Calculated properties

Task: estimate the DFT (r2SCAN) result for a SrPd3In2(20-21) slab (space group P6/mmm).
Answer: surface energy per unit area 1.03 J m-2